{"compound": "Zr10ReSb5", "space_group": "I422", "method": "r2SCAN", "crystal density [g/cm3]": 8.08, "decomposition energy (negative if stable) [meV/atom]": 18, "E_coh [eV per atom]": 5.53, "Fermi-level density of states [per eV per atom]": 0.65}
{"compound": "MgZn4O5", "space_group": "I4/m", "method": "r2SCAN+rVV10", "crystal density [g/cm3]": 6.36, "decomposition energy (negative if stable) [meV/atom]": 59, "E_coh [eV per atom]": 4.16}
{"compound": "RbInTe", "space_group": "Cmcm", "method": "rev-vdW-DF2", "crystal density [g/cm3]": 4.59, "decomposition energy (negative if stable) [meV/atom]": 12, "Fermi-level density of states [per eV per atom]": 0.08}
{"compound": "CoIn8V7O32", "space_group": "Fmm2", "method": "r2SCAN", "crystal density [g/cm3]": 4.70, "decomposition energy (negative if stable) [meV/atom]": 42, "E_coh [eV per atom]": 5.19}
{"compound": "TlTbSe2", "space_group": "R-3m", "observed": "TlTbSe2 (monoclinic): density 7.22 g/cm³ (X-ray)", "method": "rev-vdW-DF2", "crystal density [g/cm3]": 7.50, "decomposition energy (negative if stable) [meV/atom]": -44}
{"compound": "K6MnF8", "space_group": "Fm-3m", "method": "r2SCAN+U", "crystal density [g/cm3]": 2.55, "decomposition energy (negative if stable) [meV/atom]": 14}
{"compound": "Sc2BiO", "space_group": "P4/nmm", "method": "r2SCAN", "crystal density [g/cm3]": 6.97, "decomposition energy (negative if stable) [meV/atom]": 52, "E_coh [eV per atom]": 5.30, "Fermi-level density of states [per eV per atom]": 0.46}
{"compound": "AcNb4O6", "space_group": "P4/mmm", "method": "r2SCAN", "crystal density [g/cm3]": 8.11, "decomposition energy (negative if stable) [meV/atom]": 2, "E_coh [eV per atom]": 6.89, "Fermi-level density of states [per eV per atom]": 0.34}
{"compound": "hexagonal Cs2NaFeF6", "space_group": "R-3m", "method": "r2SCAN+U", "crystal density [g/cm3]": 4.43, "decomposition energy (negative if stable) [meV/atom]": -33}
{"compound": "In7Ga24BN32", "space_group": "P-43m", "method": "r2SCANh", "crystal density [g/cm3]": 6.39, "decomposition energy (negative if stable) [meV/atom]": 86}
{"compound": "SnTe", "space_group": "Pnma", "observed": "SnTe (Fm-3m): density 6.48 g/cm³", "method": "optB86b-vdW", "crystal density [g/cm3]": 6.43, "decomposition energy (negative if stable) [meV/atom]": 27}
{"compound": "AgCu16Hg8Si7Te24S8", "space_group": "Cm", "method": "r2SCAN+rVV10", "crystal density [g/cm3]": 6.39, "decomposition energy (negative if stable) [meV/atom]": 63, "E_coh [eV per atom]": 3.20, "Fermi-level density of states [per eV per atom]": 0.21}
{"compound": "Hf3Ga2Sb", "space_group": "Pbcm", "method": "r2SCAN", "crystal density [g/cm3]": 11.54, "decomposition energy (negative if stable) [meV/atom]": -7, "E_coh [eV per atom]": 5.17, "Fermi-level density of states [per eV per atom]": 0.46}
{"compound": "Sr32HfV7N32", "space_group": "P1", "method": "HSEsol", "crystal density [g/cm3]": 4.81, "decomposition energy (negative if stable) [meV/atom]": 23}
{"compound": "DyAg16Ga8Al7Te32", "space_group": "I-4", "method": "r2SCAN+rVV10", "crystal density [g/cm3]": 5.69, "decomposition energy (negative if stable) [meV/atom]": 19}
{"compound": "MgCdO2", "space_group": "R-3m", "method": "r2SCAN", "crystal density [g/cm3]": 6.27, "decomposition energy (negative if stable) [meV/atom]": 59, "E_coh [eV per atom]": 4.17}